DFT results

Formula  Symmetry  Case  Theory  Remark  Result
As2 Cs2 Pd1  Cmcm, orthorhombic  at 300 K  r2SCAN+rVV10  -  a-axis lattice thermal conductivity of a single 100 nm grain 0.55 W/(m K); b-axis lattice thermal conductivity of a single 100 nm grain 0.38 W/(m K); κL along c in a single 100 nm grain 0.88 W/(m K)
Ca2Ni7P4  Pmn21  -  GGA-PBEsol  -  relative increase in electrical resistivity with temperature at 300 K 0.39 % per K; 77 K resistivity 10 μΩ-cm; 300 K resistivity of a 8 nm line along the most conductive of the three axes 57 μΩ-cm; current-weighted electron mean free path at 300 K 3.1 nm; Drude momentum relaxation time at 300 K 15 fs; electronic thermal conductivity LσT at 300 K (Wiedemann–Franz) 8.5 W/(m K)
ordered ZnSnSb0.5P1.5  C2, monoclinic  -  r2SCAN with spin–orbit coupling  The undoped crystal's own electrons and holes change the coefficient by 10 μV/K or more up to 10¹⁸ per cm³ at 900 K, and the second set's often at heavier doping and lower temperature too. Those values hang on the gap, and on giving electrons and holes the same relaxation time. r2SCAN usually makes a gap too narrow. HSE06 gives these bands a gap of 1.00 eV  undoped Seebeck coefficient at 600 K -270 μV/K; undoped Seebeck coefficient at 900 K -163 μV/K
F6 Ge1 Ni1  P-31c, trigonal  -  r2SCAN+U and HSE06  -  ion-clamped dielectric constant 2.27; ionic permittivity 2.91; refraction index 1.51; refractive index anisotropy (Δn) 0.017; normal-incidence reflectance below the band gap 0.041; electronic polarisability 6.29 Å³ per formula unit
La2 O4 Si1 Te1  Pbcm, orthorhombic  -  r²SCAN  -  strongest infrared line wavenumber 902 cm^-1; IIR of the strongest band 1079 km/mol; total IR intensity 6636 km/mol; maximum polar-mode LO frequency ωLO 947 cm^-1
C6H2KN3O7  P21/m, monoclinic  hole transport  r2SCAN with spin–orbit coupling  -  S at carrier concentration 1e+18 cm⁻³ and T = 300 K 666 μV/K; S at carrier concentration 1e+19 cm⁻³ and T = 300 K 468 μV/K; S at carrier concentration 1e+20 cm⁻³ and T = 300 K 272 μV/K; S at carrier concentration 1e+21 cm⁻³ and T = 300 K 86 μV/K
Bi1 F1 O4 W1  C2/m, monoclinic  -  r²SCAN  -  largest phonon frequency in the Brillouin zone 994 cm^-1; highest zone-centre LO frequency 993 cm^-1; phonon band centre 319 cm^-1; Debye temperature ΘD based on the mean phonon frequency ⟨ω⟩ 611 K; largest phonon band gap 326 cm^-1; vibrational zero-point energy 59.2 meV per atom
La1 Rh3  R-3m, rhombohedral  -  r²SCAN  -  ħω_p,a 3.9 eV; Drude plasma energy ħω_p in the c direction 3.3 eV